Simulation summary

GaAl<sub>6</sub>P<sub>2</sub>As<sub>5</sub> (space group Imm2), neutral Al self-interstitial, 28-atom cell
functional: r²SCAN
largest shift of a host atom: 1.703 Å

LaSnSe (space group I4/mmm), neutral Sn self-interstitial, 30-atom cell
functional: r²SCAN
largest shift of a host atom: 0.553 Å

VSe2 (space group P63/mmc), neutral N interstitial, 36-atom cell
functional: r2SCAN+D3(BJ)
largest shift of a host atom: 0.794 Å

Rb<sub>2</sub>PtBr<sub>2</sub>I<sub>4</sub> (space group I4/mmm), neutral Br self-interstitial, 36-atom cell
functional: r²SCAN
largest shift of a host atom: 0.167 Å

Cd<sub>5</sub>HgSeTe<sub>5</sub> (space group P3m1), neutral Te self-interstitial, 36-atom cell
functional: r²SCAN
largest shift of a host atom: 1.753 Å

ScTi<sub>2</sub>Al<sub>4</sub> (space group I4/mmm), neutral H interstitial, 28-atom cell
functional: r²SCAN
largest shift of a host atom: 0.072 Å

Ti2NbRuAl4 (space group Pmmm), neutral H interstitial, 32-atom cell
functional: r²SCAN
largest shift of a host atom: 0.065 Å

FeSb4 (space group C2221), neutral Fe interstitial, 30-atom cell
functional: r²SCAN
largest shift of a host atom: 0.244 Å

Au<sub>2</sub>Ag (space group I4<sub>1</sub>/amd), neutral Ag self-interstitial, 24-atom cell
functional: r²SCAN
largest shift of a host atom: 1.347 Å

Rb2CdZn2O4 (space group C2/m), neutral H interstitial, 36-atom cell
functional: r²SCAN
largest shift of a host atom: 0.254 Å

tantalum(V) oxide (space group Cmmm), neutral Ta self-interstitial, 28-atom cell
functional: r²SCAN
largest shift of a host atom: 1.320 Å

In6NPAs4 (space group Pm), neutral Cu interstitial, 24-atom cell
functional: r²SCAN
largest shift of a host atom: 0.795 Å

Pt<sub>6</sub>Zn<sub>8</sub>Al (space group R-3), neutral C interstitial, 30-atom cell
functional: r²SCAN
largest shift of a host atom: 0.702 Å

Hf<sub>4</sub>O (space group R-3), neutral H interstitial, 30-atom cell
functional: r²SCAN
largest shift of a host atom: 0.095 Å

Mg9In2Sn (space group P4/mmm), neutral N interstitial, 24-atom cell
functional: r²SCAN
largest shift of a host atom: 0.093 Å

hafnium zirconate (space group I4<sub>1</sub>md), neutral O-site vacancy (site 3 of 5), 48-atom cell
functional: r²SCAN
largest shift of a host atom: 0.082 Å